1. elementary step SiH₂I* + * → SiHI* + H* on CoSi₂(111) with Si termination: rev-vdW-DF2 silicon-hydrogen distance in the activated complex (bond being broken) 2.11 Å, ν‡ (magnitude of the imaginary frequency, fixed slab) 196 cm^-1, net Bader charge of the adsorbate at the transition state -0.35 e, ΔZPE‡ (forward) -0.05 eV
2. the reaction SiH2F* → SiHF* + H* on Si-terminated C49-TiSi2(021) (axes a < c < b): rev-vdW-DF2 (remark: the surface itself rearranges) silicon-hydrogen distance in the activated complex (bond being broken) 1.79 Å, ν‡ (magnitude of the imaginary frequency, fixed slab) 251 cm^-1, net Bader charge of the adsorbate at the transition state -0.51 e, ΔZPE‡ (forward) -0.09 eV